Simulation summary

According to r2SCAN+rVV10, Be2PoTe (#156) has an E_form of -0.28 eV atom⁻¹.

According to r2SCAN, Al4Gd2La (#71) has a maximum local moment m_max of 7.36 μB, a volume magnetization μ_0M of 1.03 T, a magnitude of the spin polarization at the Fermi level of 2 % and an energy by which FM order is favored over the best competing order of 9 meV per magnetic atom.

At the VASP (PBE, rigid bands) level, hole-doped CH3/Si3Ge2Si1/H (p_s = 8×10¹² cm⁻², ε = +1.5%) shows a Stark shift of E_g of -175 meV.

At the PBE level, BaSi2 (Cmmm) shows a density ρ of 4.21 g/cm³, a decomposition energy (negative if stable) of 35 meV atom⁻¹, a cohesive energy of 4.01 eV atom⁻¹ and a density of states at the Fermi level of 0.59 per eV per atom. In experiments on BaSi2 (orthorhombic BaSi2 type, Pnma), the density is 3.68 g/cm³.

According to r2SCAN, IrPtGe (Pnma) has an E_form of -0.30 eV atom⁻¹.

At the VASP (PBEsol, Makov-Payne) level, 3-fold coordinated V_O with neighboring Ti and Sc in HfO2 for Δμ(O) = −4.5 eV shows a photoionization energy of the first trapped electron of 2.08 eV and an E_binding of 1.42 eV.

At the HSE06+D3 level, sulvanite-type Cu3TaTe4 shows an E_form of -0.27 eV atom⁻¹.

According to r2SCAN, CrB-type CaSi (Cmcm) has a density ρ of 2.39 g/cm³, a cohesive energy of 3.98 eV atom⁻¹ and a density of states at the Fermi level of 0.368 per eV per atom. Experiment gives it a density of 2.39 g/cm³.